Calculated properties

We ran RPBE at r2SCAN's lattice on Li on Zn's site next to N on O's site in InGaZnO4 [P2/m] (Ga and Zn ordered in rows, charge +3, C1 symmetry, local vibrational mode: the highest of 3 found about its light atoms) (remark: its lab check passed, but had no case like this; further local modes may be missing) and found that its vibrational frequency in the harmonic approximation is 1099 1/cm.
We ran PBEsol at r2SCAN's lattice on a complex of a Zr-for-Si substitution and a H interstitial defect in α-quartz silica (charge -1, C1 symmetry, local vibrational mode: the 3rd highest of 4, in a phonon gap) (remark: its lab check passed, but had no case like this) and found that its vibrational wavenumber in the harmonic approximation using a cell with 72 sites and a single k point is 951 1/cm.
We ran DFT (PBEsol) on the band of the twist of SiH2 bonded to Cl and Ge (one mode per cell) at the reacting site after the step SiH2Cl2(g) → SiH2Cl* + Cl* (at neighbouring atoms of two dimers in one row (bare Ge and bare Ge)) on H/Si(001)-(2×1) (fully covered apart from the reacting sites) (2.4 nm² cell) (remark: the product may have lower forms) and found that its vibrational frequency in the harmonic approximation is 664 1/cm.
We ran rev-vdW-DF2 on the band of the rock of CH3 bonded to C (the 2nd highest in wavenumber of 3 such; 2 modes per cell) at the reacting site after the step AsH2C(CH3)3(g) → AsHC(CH3)3* + H* (at two bonded surface atoms (bare Al and bare As)) on clean AlAs(110) (1.4 nm² cell) (remark: the product may have lower forms) and found that its mean harmonic wavenumber weighted by IR intensity is 1006 1/cm.
We ran ωB97X-D3(BJ) on gaseous NbH3 (name: niobium trihydride) (remark: a structure keeps a stray imaginary mode) and found that its harmonic vibrational frequency of mode 2 of 6 (ascending order) is 736 1/cm, its harmonic vibrational frequency of mode 3 of 6 (ascending order) is 736 1/cm, its harmonic vibrational frequency of mode 4 of 6 (ascending order) is 1727 1/cm, its harmonic vibrational frequency of mode 5 of 6 (ascending order) is 1727 1/cm and its harmonic vibrational frequency of mode 6 of 6 (ascending order) is 1788 1/cm.
When a complex of a vacant O site and a H interstitial defect in disilicon dinitride oxide (Si₂N₂O) [No. 36] (charge -1, C1 symmetry, local vibrational mode: the 2nd highest of 2, in a phonon gap) is calculated with PBEsol at r2SCAN's lattice (remark: its lab check passed, but had no case like this), the vibrational frequency in the harmonic approximation is 806 1/cm.
We ran rev-vdW-DF2 on the band of the antisymmetric C-H stretch of CH3 bonded to N (the lower in wavenumber of 2 such; 9 modes per cell) at the reacting site after the step Ge-H* + Hf(NMe2)4 → Ge-Hf(NMe2)3* + HNMe2 on H-saturated Ge(100)-2×1 (two H per dimer, one on each Ge) (1.3 nm² cell) (remark: the product may have lower forms) and found that its mean harmonic wavenumber weighted by IR intensity is 2908 1/cm.
When a complex of a H interstitial defect and a H interstitial defect in alpha-alumina (charge 0, Ci symmetry, local vibrational mode: the highest of 5, mainly a stretch of H-H) is calculated with r2SCAN meta-GGA, the vibrational frequency in the harmonic approximation is 4741 1/cm and the harmonic wavenumber with deuterium substituted for both of the defect's hydrogen atoms is 3354 1/cm.
We ran r2SCAN meta-GGA on a complex of a H interstitial defect and a H interstitial defect in 2H-tungsten diselenide [No. 194] (2H polytype, at the measured lattice, charge 0, Ci but nearly C2h symmetry, local vibrational mode: the 5th highest of 5, a hindered rotation of H2, far from harmonic) and found that its vibrational frequency in the harmonic approximation is 416 1/cm.
We ran HSE06 at r2SCAN's lattice on a complex of a Si antisite on the C site and a H interstitial defect in 4H-silicon carbide [No. 186] (4H polytype, charge -1, Cs symmetry, local vibrational mode: the highest of 3, mainly a stretch of Si-H) and found that its vibrational frequency in the harmonic approximation is 1936 1/cm.
We ran r2SCAN meta-GGA on a complex of a Ga-for-In substitution and an O interstitial in bixbyite indium oxide [No. 206] (charge 0, C1 symmetry, local vibrational mode: the only one, mainly a stretch of O-O) (remark: its lab check passed, but had no case like this) and found that its vibrational frequency in the harmonic approximation is 913 1/cm, its harmonic wavenumber after ¹⁶O → ¹⁸O isotopic substitution of the defect's oxygen is 887 1/cm and its harmonic wavenumber ν̃ with oxygen-18 substituted for one oxygen-16 atom at a distance of 1.49 Å from the defect's oxygen is 888 1/cm.
We ran PBEsol at r2SCAN's lattice on interstitial C in β-Si3N4 [P63/m] (charge +4, Cs symmetry, local vibrational mode: the highest of 2, mainly a stretch of N-C) and found that its vibrational frequency in the harmonic approximation is 1431 1/cm.
We ran ωB97X-D3(BJ) on gaseous PF2Cl (name: chlorodifluorophosphine) and found that its harmonic vibrational frequency of mode 1 of 6 (ascending order) is 259 1/cm, its harmonic vibrational frequency of mode 2 of 6 (ascending order) is 303 1/cm, its harmonic vibrational frequency of mode 3 of 6 (ascending order) is 412 1/cm, its harmonic vibrational frequency of mode 4 of 6 (ascending order) is 554 1/cm, its harmonic vibrational frequency of mode 5 of 6 (ascending order) is 861 1/cm and its harmonic vibrational frequency of mode 6 of 6 (ascending order) is 876 1/cm.
When gaseous RhF(OH)⁻ (triplet, anion of: fluoro(hydroxo)rhodium) is calculated with ωB97X-D3(BJ), the harmonic vibrational frequency of mode 1 of 6 (ascending order) is 116 1/cm, the harmonic vibrational frequency of mode 2 of 6 (ascending order) is 128 1/cm, the harmonic vibrational frequency of mode 3 of 6 (ascending order) is 449 1/cm, the harmonic vibrational frequency of mode 4 of 6 (ascending order) is 545 1/cm, the harmonic vibrational frequency of mode 5 of 6 (ascending order) is 562 1/cm and the harmonic vibrational frequency of mode 6 of 6 (ascending order) is 3888 1/cm.
When a complex of a B-for-Ga substitution and a Zn-for-Ga substitution in wurtzite gallium nitride [No. 186] (charge -1, C1 symmetry, local vibrational mode: the 3rd highest of 8) is calculated with HSE06 at r2SCAN's lattice (remark: may lie within the host's longitudinal optical band), the vibrational frequency in the harmonic approximation is 763 1/cm.
We ran PBEsol at r2SCAN's lattice on a complex of a C-for-O substitution and a Mg-for-Zr substitution in monoclinic zirconia (charge +2, at a 3-fold site of O, C1 symmetry, local vibrational mode: the highest of 3, mainly a stretch of O-C) (remark: its lab check passed, but had no case like this) and found that its vibrational frequency in the harmonic approximation is 1254 1/cm.
When gaseous TiOBr⁻ (triplet, anion of: bromooxotitanium) is calculated with ωB97X-D3(BJ), the harmonic vibrational frequency of mode 1 of 3 (ascending order) is 126 1/cm, the harmonic vibrational frequency of mode 2 of 3 (ascending order) is 256 1/cm and the harmonic vibrational frequency of mode 3 of 3 (ascending order) is 979 1/cm.
When the band of the bend of OH bonded to two Hf (the higher in wavenumber of 2 such; one mode per cell) at the reacting site before the step OH* + CF3COOH → O2CCF3* + H2O on hydroxylated monoclinic HfO2(-111), with 2.3 terminal OH and 2.3 bridging OH per nm² (1.3 nm² cell) is calculated with DFT (PBEsol) (remark: such values missed their lab check in r2SCAN+rVV10), the vibrational frequency in the harmonic approximation is 1147 1/cm.
We ran DFT (PBEsol) on Cl on S's site next to interstitial H in 2H-MoS2 [P63/mmc] (2H polytype, at the measured lattice, charge 0, Cs symmetry, local vibrational mode: the 3rd highest of 5, a bend or wag of H across its bonds to Mo and Cl) and found that its vibrational frequency in the harmonic approximation is 595 1/cm.
When gaseous SiCl(OH)⁺ (doublet, cation of: chloro(hydroxo)silicon) is calculated with ωB97X-D3(BJ), the harmonic vibrational frequency of mode 1 of 6 (ascending order) is 248 1/cm, the harmonic vibrational frequency of mode 2 of 6 (ascending order) is 415 1/cm, the harmonic vibrational frequency of mode 3 of 6 (ascending order) is 598 1/cm, the harmonic vibrational frequency of mode 4 of 6 (ascending order) is 665 1/cm, the harmonic vibrational frequency of mode 5 of 6 (ascending order) is 1066 1/cm and the harmonic vibrational frequency of mode 6 of 6 (ascending order) is 3816 1/cm.
We ran ωB97X-D3(BJ) on gaseous AlHBr⁻ (singlet, anion of: bromohydridoaluminium) and found that its harmonic vibrational frequency of mode 1 of 3 (ascending order) is 268 1/cm, its harmonic vibrational frequency of mode 2 of 3 (ascending order) is 616 1/cm and its harmonic vibrational frequency of mode 3 of 3 (ascending order) is 1492 1/cm.
When a complex of a B-for-Mg substitution and a Na-for-Mg substitution in magnesium oxide (MgO) [No. 225] (charge 0, Cs symmetry, local vibrational mode: the 3rd highest of 4, mostly of atoms other than the defect's B and Na) is calculated with r2SCAN meta-GGA (remark: its lab check passed, but had no case like this), the vibrational frequency in the harmonic approximation is 852 1/cm and the harmonic vibrational frequency with the defect's ¹¹B replaced by ¹⁰B is 854 1/cm.
When gaseous TaOBr (name: bromooxotantalum) is calculated with ωB97X-D3(BJ) (remark: a ground state's spin is unsure), the harmonic vibrational frequency of mode 1 of 3 (ascending order) is 140 1/cm, the harmonic vibrational frequency of mode 2 of 3 (ascending order) is 272 1/cm and the harmonic vibrational frequency of mode 3 of 3 (ascending order) is 1032 1/cm.
When gaseous FeOCl⁺ (quintet, cation of: chlorooxoiron) is calculated with ωB97X-D3(BJ), the harmonic vibrational frequency of mode 1 of 3 (ascending order) is 208 1/cm, the harmonic vibrational frequency of mode 2 of 3 (ascending order) is 525 1/cm and the harmonic vibrational frequency of mode 3 of 3 (ascending order) is 986 1/cm.